Calculated properties

- HCl-treated Si(111) (starting termination of one H per top Si, uptake of 2.6 HCl per nm²), recoil ejection of Si from the surface, kick along the outward normal to the Si atom and not to its ligands, which has 1 Si-Si and 3 Si-Cl bonds to the surface or its ligands and lies 0.82 Å below the highest atom, 1.15 nm² cell at 0 K: r2SCAN molecular dynamics (remark: this method missed its lab check on differences between elements' cohesive energies; may be off, as the trajectory didn't conserve energy well) recoil threshold Eth, Si removed as SiCl₃ 4.61 eV
- Al vacancy close to the SiO₂/Al₀.₂₅Ga₀.₇₅N interface for the two polar orientations of Al₀.₂₅Ga₀.₇₅N, 3.1 Å into the Al0.25Ga0.75N from interface 1, the metal face, (0001), of Al0.25Ga0.75N against SiO2, at a site bonded to 4 N: r²SCAN (remark: one site in one model; a broken-symmetry spin state; the same calculation in HSE06 missed its lab check) disproportionation energy U_eff for 2 D^q → D^(q+1) + D^(q−1), q = 0 0.60 eV
- C [Fd-3m], Be on C's site next to interstitial H, charge 0, spin 1/2, about Cs symmetry, nucleus: C with 4 C at 1.50 to 1.56 Å, 1.5 Å from the atom with the most spin: r2SCAN on HSE06 geometries (remark: probably depends on the cell's size) N↑ − N↓ in the atom's Voronoi cell 0.009 electrons
- hydroxylated monoclinic ZrO2(-111), with 4.5 bridging OH per nm², Cl atom (bonded to Si, and to Zr of the surface; accepting an H bond from O) of intact adsorbed Si2Cl6, coverage 0.75 per nm²: r2SCAN on r2SCAN+rVV10 geometries (remark: partly dissociated, with a bond stretched by over 18%; a bond of the surface opens) ground-state Bader charge of Cl -0.76 e, final-state Bader charge of Cl, including the core-hole charge -0.03 e, adsorbate's uptake of Bader electrons in response to core ionisation (overstates the charge transfer) 0.16
- gaseous c-C4H2F4, name: 3,3,4,4-tetrafluorocyclobutene: binary-encounter-Bethe (BEB) theory on G0W0 levels//ωB97X-D3(BJ) (remark: not checked against measurements) electron-impact ionization rate constant (Maxwellian EEDF, Te = 2 eV) 6.5e-17 m³/s, electron-impact ionization rate constant (Maxwellian EEDF, Te = 3 eV) 8.1e-16 m³/s, electron-impact ionization rate constant (Maxwellian EEDF, Te = 5 eV) 7.6e-15 m³/s, electron-impact ionization rate constant (Maxwellian EEDF, Te = 10 eV) 5.4e-14 m³/s
- gaseous TiH2Cl2, name: dichlorodihydridotitanium: binary-encounter-Bethe (BEB) theory on G0W0 levels//ωB97X-D3(BJ) (remark: not checked against measurements) electron-impact ionization rate constant (Maxwellian EEDF, Te = 2 eV) 1.8e-16 m³/s, electron-impact ionization rate constant (Maxwellian EEDF, Te = 3 eV) 1.9e-15 m³/s, electron-impact ionization rate constant (Maxwellian EEDF, Te = 5 eV) 1.4e-14 m³/s, electron-impact ionization rate constant (Maxwellian EEDF, Te = 10 eV) 7.8e-14 m³/s
- alpha-aluminum(III) oxide, Y–Ga complex (Y_{Al}–Ga_{Al}), charge -1, spin 1/2, about C1 symmetry, nucleus: O with 3 Al at 1.84 to 1.94 Å and 1 Ga at 1.94 Å, 1.94 Å from the atom with the most spin: HSE06 (remark: this charge is never the stable one) oxygen-17 hyperfine interaction tensor eigenvalue closest to zero -111 MHz, ¹⁷O A-tensor eigenvalue of intermediate magnitude -111 MHz, oxygen-17 hyperfine interaction tensor eigenvalue farthest from zero -147 MHz, core contribution to the ¹⁷O Fermi contact term 7.71 MHz
- a-InGaZnO (In:Ga:Zn = 1:4:1), O atom (bonded to 2 Ga and 2 Zn; to 1 Ga and 2 Zn without the defect; 3.75 Å from the defect) at an O vacancy holding one H (charge +1; as H on metal; the missing O was bonded to 1 In, 1 Ga and 1 Zn; nearest metals Ga at 2.1 Å, Zn at 2.1 Å, In at 2.7 Å, Ga at 2.7 Å and Zn at 3.1 Å): r²SCAN (remark: not checked against measurements; a learned potential made the glass; without the cell's charged background, about 0.2 eV higher per unit of positive charge; with the core hole its sign may differ) initial-state contribution to the O 1s binding energy shift from the average over O atoms in the defect-free film -0.39 eV, change in the atom's initial-state O 1s binding energy on introducing the defect -0.01 eV
- gas-phase protolysis Mo(CH2CHCH2)Cp(CO)2 + CH3CH(CH3)OH → Mo(CH3CH(CH3)O)Cp(CO)2 + CH3CHCH2: PW6B95-D3(BJ)//ωB97X-D3(BJ) (remark: the same calculation in ωB97M-V missed its lab check on transition metals' reaction enthalpies) H(products) − H(reactants) at 298 K 47.4 kJ mol⁻¹
- rutile GeO2 [P42/mnm], Cd on Ge's site, in its lowest form at each charge: r²SCAN (remark: not checked against measurements) V_rel (q = 0) 10.4 Å³
- F adatom on bare NiAl(110): RPBE (remark: not checked against measurements) adsorption energy relative to the free atom (negative = bound) -4.459 eV
- reaction Si2H6* → 2 SiH3* on Si-terminated CoSi2(111) precovered with 3.4 acac per nm², 1.49 nm² cell, acac: acetylacetonate: harmonic transition-state theory on RPBE//rev-vdW-DF2 (remark: the layer has a lower arrangement that the search missed; the barrier may be too high, as the path starts above the reactants' lowest state; the surface itself rearranges; the layer rearranges into a higher form than its reference, and a lower one may exist; the barrier may be too low, as DFT didn't follow the whole path; the reactant is unbound in this method, so this means little) log10 of the forward rate coefficient in s⁻¹ at 200 °C -17.1, log10 of the forward rate coefficient in s⁻¹ at 300 °C -12.1, log10 of the forward rate coefficient in s⁻¹ at 400 °C -8.6
- the reaction SiH3CH3* → CH3* + SiH3* on Si-terminated hexagonal MoSi2(10-11): harmonic transition-state theory on r2SCAN+rVV10//rev-vdW-DF2 (remark: the same calculation in rev-vdW-DF2 missed its lab check on barriers) log10 of the forward rate coefficient in s⁻¹ at 200 °C -5.8, log10 of the forward rate coefficient in s⁻¹ at 300 °C -2.8, log10 of the forward rate coefficient in s⁻¹ at 400 °C -0.7, log10(k_rev/s⁻¹) at 300 °C, per site at unit coverages -10.0, log10 of the reaction probability per gas-surface collision at 300 °C -15.0
- the reaction IrCp(CO)2* → Ir(cyclo[CCHCHCHCH])(CO)2* + H* on Ir(111) precovered with 5.6 CO per nm², 1.61 nm² cell: harmonic transition-state theory on RPBE//rev-vdW-DF2 (remark: an adsorbate's ring lies on the surface, and has nearly left its metal; may be too fast, as any rise to the separated fragments isn't counted; the reactant is unbound in this method, so this means little) log10 of the forward rate coefficient in s⁻¹ at 200 °C 8.2, log10 of the forward rate coefficient in s⁻¹ at 300 °C 9.2, log10 of the forward rate coefficient in s⁻¹ at 400 °C 9.9
- beta-Si3N4 [P63/m], P on Si's site next to a vacancy of N, on the N site with 3 Si neighbours at a mean 1.74 Å, net spin 1 μB at charge +1 and 0 μB at charge 0: HSE06 (remark: one charge is never the lowest (negative U); such values missed their lab check) photoluminescence linewidth at 0 K for recombination of a conduction-band electron with the defect in charge state +1 0.59 eV
- a-InGaO (In:Ga = 1:2), In atom (bonded to 6 O; 3.68 Å from the defect) at interstitial H (charge -1; as H on metal; nearest metals Ga at 1.6 Å, In at 2.1 Å, Ga at 2.8 Å, Ga at 2.8 Å and Ga at 2.8 Å): HSE06 on r2SCAN geometries (remark: such values missed their lab check, which had only other elements; a learned potential made the glass; usually not the lowest form at this charge; the sign means little, as η is near 1) ¹¹⁵In NMR quadrupolar coupling parameter C_Q 126 MHz
- aqueous conversion of [Pb(C2H5O7P2)(H2O)3]⁻ (roughly square pyramidal, singlet, ligand bound by 2 phosphoryl O, protonated at alcohol O and phosphoryl O) to [Pb(C2H5O7P2)(H2O)]⁻ (seesaw, singlet, ligand bound by 3 phosphoryl O, protonated at alcohol O and phosphoryl O), balanced by liquid water; ligand, in any protonation state: 1-hydroxyethane-1,1-diphosphonate: ωB97M-V/SMD//B3LYP-D4 with no outer waters (remark: not checked against measurements) standard Gibbs energy difference (products − reactants) at 25 °C -28.3 kJ mol⁻¹
- amorphous phase of InGaZnO₄ (3 K/ps quench), Ga atom (neighbours O at 1.85, 1.88 and 1.92 Å; H at 1.93 Å; nearest metal Ga at 2.59 Å; 1.86 Å from the defect) with the most spin in its sphere at an O vacancy holding one H (charge 0; as H on metal; the missing O was bonded to 3 Ga; nearest metals Ga at 1.7 Å, Ga at 1.9 Å, Ga at 2.2 Å, Ga at 3.0 Å and Zn at 3.4 Å): LAK on r2SCAN geometries (remark: not checked against measurements; a learned potential made the glass; the isotropic part lacks core polarization; this form is never the stable one in HSE06) ⁶⁹Ga isotropic HFC constant 1438 MHz, principal value of A(⁶⁹Ga) with the smallest magnitude 1379 MHz, ⁶⁹Ga hyperfine tensor eigenvalue of second-largest magnitude 1382 MHz, ⁶⁹Ga hyperfine coupling Azz (largest-magnitude principal value) 1552 MHz
- amorphous Na2Si2O5, one triplet O2 molecule, at one cell's bottleneck, in a ring of 2 Na, 5 Si and 7 O atoms, centred 2.02 Å from the nearest atom of the undisturbed glass, closest contact O to O 2.37 Å: transition-state theory on r2SCAN+rVV10 (remark: not checked against measurements; a learned potential made the glass; bonds of the glass change; the search can miss sites where the gas takes an electron or reacts; a lower path may be missing; uncertain by an order of magnitude or more; a real film may be far more permeable) decimal logarithm of the permeability P (mol m⁻¹ s⁻¹ Pa⁻¹) of that simulation cell in the dilute-gas limit at 25 °C -42.2, decimal logarithm of the permeability P (mol m⁻¹ s⁻¹ Pa⁻¹) of that simulation cell in the dilute-gas limit at 200 °C -32.3, decimal logarithm of the permeability P (mol m⁻¹ s⁻¹ Pa⁻¹) of that simulation cell in the dilute-gas limit at 400 °C -27.2
- oxygen interstitial close to the amorphous Al₂O₃/amorphous In₃GaZn₂O₈ interface, 1.3 Å into the amorphous Al2O3 from interface 1, bonded to 2 O at charge +2, bonded to 3 Al at charge -2: HSE06 (remark: one site in one model) net spin moment, q = +1 1 μ_B, nearest-neighbour distance of the O atom (O–O), q = +1 1.293 Å, IAO charge on the oxygen atom (q = +1) -0.17 e, maximum Hirshfeld spin moment on a single atom (O), charge state +1 0.51 μ_B
- a-InGaZnO (In:Ga:Zn = 3:1:2), In atom (bonded to 6 O; 3.87 Å from the defect) at an O vacancy holding one H (charge -1; as H on metal; the missing O was bonded to 1 In and 2 Zn; nearest metals Zn at 1.8 Å, In at 1.9 Å, Zn at 1.9 Å, In at 3.1 Å and Ga at 3.5 Å): LAK on r2SCAN geometries (remark: such values missed their lab check, which had only other elements; a learned potential made the glass; it may ionize in a larger cell; metals trap two of the electrons, and in HSE06 such forms are almost never as stable as charge +1) ¹¹⁵In NMR quadrupolar coupling parameter C_Q -108 MHz
- the product complex of the gas-phase ligand exchange RhCl3 + SiH2I2 → RhCl2I + SiH2ClI, singlet: ωB97X-D3(BJ) Rh–Si bond length (additional bond between the reactants) 2.38 Å, MBO of the extra Rh–Si bond between the two reactants 0.56, Rh–H bond length (additional bond between the reactants) 1.67 Å, MBO of the extra Rh–H bond between the two reactants 0.38, Rh–I bond length (additional bond between the reactants) 2.77 Å, MBO of the extra Rh–I bond between the two reactants 0.45
- perovskite BaTiO3 with 1 Ta for Ti and 1 N for O in 8 formula units, lowest arrangement found, stress-free, space group Cm, pseudocubic axes a ≤ b ≤ c: GGA-PBEsol (remark: not checked against measurements; the cell is polar, so this may be a frozen ferroelectric's response; includes local shifts around the defects) ionic polarisation (point-charge model, formal valences) 21.8 μC cm⁻²
- amorphous Ga-Zn oxide (Ga:Zn = 2:1), O atom (bonded to 2 Ga and 1 Zn; 3.63 Å from the defect) at an O vacancy (charge 0; the missing O was bonded to 2 Ga and 1 Zn; nearest metals Ga at 1.5 Å, Ga at 1.7 Å, Zn at 2.6 Å, Zn at 3.2 Å and Ga at 3.6 Å): r²SCAN (remark: not checked against measurements; a learned potential made the glass; with the core hole its sign may differ) initial-state contribution to the O 1s binding energy shift from the average over O atoms in the defect-free film 0.46 eV, change in the atom's initial-state O 1s binding energy on introducing the defect 0.21 eV